Calculated properties

* monoclinic NbTaPdSe₆ (Cm), +1.5% isotropic strain within the (001) plane: r²SCAN+rVV10 first-shell Ta bond distance (max.) 2.726 angstrom, relative change in the (001) interplanar spacing -0.456 %
* monoclinic Mo₃TaN₄ (P2/m), +2.25% uniaxial strain parallel to [001]: r2SCAN first-shell Ta bond distance (max.) 2.210 angstrom, mean strain normal to the load axis -0.575 %
* monoclinic TaLi₅O₅ (C2/m), +1.6% uniaxial strain parallel to [100]: PBE first-shell Ta bond distance (max.) 2.010 angstrom, mean strain normal to the load axis -0.260 %
* orthorhombic Al₄TaTi (Amm2), -1% uniaxial strain parallel to [010]: PBEsol first-shell Ta bond distance (max.) 2.998 angstrom, mean strain normal to the load axis 0.277 %
* orthorhombic ordered TaSi₀.₅Ge₀.₅ (Pmm2), +1.5% uniaxial strain parallel to [010]: PBEsol first-shell Ta bond distance (max.) 3.152 angstrom, mean strain normal to the load axis -0.599 %
* orthorhombic MoTaTi₂Si₄ (Pmm2), -0.75% isotropic strain within the (001) plane: PBE first-shell Ta bond distance (max.) 3.009 angstrom
* orthorhombic NbVTa₂O₁₀ (Amm2), pressurized to 15 GPa: PBE first-shell Ta bond distance (max.) 1.992 angstrom, volume change -14.72 %
* monoclinic Mo₂WTaSe₈ (Cm), +1.5% uniaxial strain parallel to [010]: PBE+D3(BJ) first-shell Ta bond distance (max.) 2.571 angstrom, mean strain normal to the load axis -0.274 %